Compound  Space group  System  Theory  Remark  Ionization potential [eV]
monoclinic C₂O₆RbSm  C2/c  (110) slab, terminated by O over Rb, from the bulk band edges  r2SCAN  4f levels left out  6.7
triclinic Ba₂O₇V₂  P1̄  (010) slab, terminated by O over VO, from the bulk band edges  HSE06  -  7.9
monoclinic C₆H₅Br₃Se  C2/c  (110) slab, terminated by H over H₂Br₂, from the bulk band edges  r²SCAN+rVV10  -  6.6
tetragonal AlCu₂GaTe₄  I4̄2m  (101) slab, terminated by Te over Cu, Te and Al, from the bulk band edges  HSE06  -  5.5
orthorhombic B₄WY  Pbam  (010) slab, terminated by B over B and Y, from the bulk band edges  HSE06  -  4.6
monoclinic SSc₂Se₂  C2/m  (131) slab, terminated by S over Sc₄Se₄, from the bulk band edges  HSE06  -  5.7
cubic PbSe₂  Pa3̄  (110) slab, terminated by PbSe₂ (out of Pb₂Se₂) over Se, from the bulk band edges  HSE06  -  4.3
Cu2InAlSe3S  P1  (01-1) surface, ending in Se over In, from the bulk band edges  HSE06  -  5.8
tetragonal Ag₃O₄Sb  P4₁22  (100) slab, terminated by Ag over 2 O, from the bulk band edges  r2SCAN  -  5.6
tetragonal CdMgS₄Zn₂  I4̄2m  (001) slab, terminated by half a plane of Zn over 2 S, from the bulk band edges  r2SCAN  -  6.2
triclinic F₄MgSn  P1̄  (111) slab, terminated by SnF over F, from the bulk band edges  HSE06  -  6.4
orthorhombic Cu₂NiO₃  Pmmn  (100) slab, terminated by Cu₂NiO₃ over Cu₂NiO₃, from the bulk band edges  r²SCAN+U  -  5.2
Ca2Bi2O5  P-1  (010) surface, ending in CaBi over BiO, from the bulk band edges  HSE06  -  5.4
cubic Ba₆O₈Zr  Fm3̄m  (100) slab, terminated by Ba₂ZrO₄ over O, from the bulk band edges  r2SCAN  -  4.0
monoclinic AgGeO₅Ta  C2/c  (001) slab, terminated by half a plane of AgGeO over O, from the bulk band edges  r2SCAN  -  7.2
monoclinic AuBaScTe₃  P2₁/m  (001) slab, terminated by Te over Te and Sc, from the bulk band edges  r²SCAN+rVV10  -  4.8
tetragonal AsLa₂O₂SbZn₂  P4mm  (100) slab, terminated by LaZnAsO over LaZnSbO, from the bulk band edges  HSE06  -  3.3
celestine (SrSO4)  Pnma  (210) surface, ending in O over O and SrSO2, from the bulk band edges  HSE06  -  9.0
BaSrTiSe4  P21/m  (001) surface, ending in Ba over Se, from the bulk band edges  r²SCAN+rVV10  -  4.0
hocartite (Ag₂FeS₄Sn)  -  (001) slab, terminated by half a plane of Ag over 2 S, pattern: 1 of 2 that end so, from the bulk band edges  HSE06  -  5.7
cubic CdSe₈Zn₇  F4̄3m  (210) slab, terminated by Se (out of 3 Se) over Se, from the bulk band edges  r2SCAN  -  6.4
monoclinic AgInSSe  Cc  (110) slab, terminated by Se over In, from the bulk band edges  HSE06  -  6.1
monoclinic CuF₃O₂  P2/m  (001) slab, terminated by F over CuF, from the bulk band edges  HSE06  -  8.8
tetragonal Cu₂InO₄  I4₁/a  (110) slab, terminated by O over In, from the bulk band edges  HSE06  -  7.3